Simulation summary

Formula & Symmetry & Method & Result \\
\hline
FeP4O12 & P21 & r²SCAN+U & electron density of states mass 12 m_e; effective density of conduction states at 300 K 1e+21 per cm³; distance to the next conduction band of its spin 0.00 eV; hole mass 14 m_e; hole density of states mass 8.6 m_e; effective density of valence states at 300 K 6.3e+20 per cm³ \\
CdP6N12H4 & Cmce, No. 64 & DFT (r2SCAN) & electron density of states mass 2.1 m_e; effective density of conduction states at 300 K 7.5e+19 per cm³; distance to the next conduction band 0.00 eV; hole mass 3.5 m_e; hole density of states mass 5.8 m_e; effective density of valence states at 300 K 3.5e+20 per cm³ \\
Sn2Rb2Ge2O7 & P-3m1, No. 164 & DFT (r2SCAN) & electron density of states mass 1.1 m_e; effective density of conduction states at 300 K 2.7e+19 per cm³; distance to the next conduction band 1.94 eV; hole mass 2.6 m_e; hole density of states mass 4.3 m_e; effective density of valence states at 300 K 2.2e+20 per cm³ \\
FrNiO2 & C2/m & r²SCAN+U & electron density of states mass 14 m_e; effective density of conduction states at 300 K 1.2e+21 per cm³; distance to the next conduction band of its spin 0.05 eV; hole mass 6.3 m_e; hole density of states mass 12 m_e; effective density of valence states at 300 K 1e+21 per cm³ \\
Li3Cr2C2O14P2 & P1, No. 1 & r²SCAN+U & electron density of states mass 5.1 m_e; effective density of conduction states at 300 K 2.9e+20 per cm³; distance to the next conduction band of its spin 2.69 eV; distance to the conduction bottom of the other spin 2.91 eV; hole mass 12 m_e; hole density of states mass 7.1 m_e \\
RbCdCrF6 & Imma & r²SCAN+U & electron density of states mass 1.1 m_e; effective density of conduction states at 300 K 2.7e+19 per cm³; distance to the next conduction band of its spin 0.28 eV; hole density of states mass 25 m_e; effective density of valence states at 300 K 3.1e+21 per cm³; distance to the next valence band of its spin 0.25 eV \\
Zn2SrBaO2Se2 & P3m1, No. 156 & DFT (r2SCAN) & electron density of states mass 0.25 m_e; effective density of conduction states at 300 K 3.1e+18 per cm³; distance to the next conduction band 0.29 eV; hole mass 1.0 m_e; hole density of states mass 1.8 m_e; effective density of valence states at 300 K 6.2e+19 per cm³ \\
rubidium yttrium neptunium oxide (Rb3Y3NpO8) & R-3m, No. 166 & DFT (r2SCAN) & electron density of states mass 13 m_e; effective density of conduction states at 300 K 1.2e+21 per cm³; distance to the next conduction band of its spin 0.03 eV; distance to the conduction bottom of the other spin 0.51 eV; hole mass 23 m_e; hole density of states mass 20 m_e \\
Rb2N2Te & C2/c, No. 15 & r²SCAN+rVV10 & electron density of states mass 2.9 m_e; effective density of conduction states at 300 K 1.2e+20 per cm³; distance to the next conduction band 0.00 eV; hole mass 2.5 m_e; hole density of states mass 7.3 m_e; effective density of valence states at 300 K 5e+20 per cm³ \\
barium lanthanum gold telluride (BaLaAuTe3) & P2_1/m, No. 11 & r²SCAN+rVV10 & electron density of states mass 0.56 m_e; effective density of conduction states at 300 K 1e+19 per cm³; distance to the next conduction band 0.37 eV; hole mass 0.70 m_e; hole density of states mass 1.5 m_e; effective density of valence states at 300 K 4.6e+19 per cm³ \\
CdNiF5 & C2/c & r²SCAN+U & electron density of states mass 1.7 m_e; effective density of conduction states at 300 K 5.4e+19 per cm³; distance to the next conduction band of its spin 0.36 eV; hole mass 3.7 m_e; hole density of states mass 7.4 m_e; effective density of valence states at 300 K 5e+20 per cm³ \\
Ba3NCl3 & C2/m, No. 12 & r²SCAN+rVV10 & electron density of states mass 0.47 m_e; effective density of conduction states at 300 K 8.1e+18 per cm³; distance to the next conduction band 0.84 eV; hole mass 9.9 m_e; hole density of states mass 7.0 m_e; effective density of valence states at 300 K 4.7e+20 per cm³ \\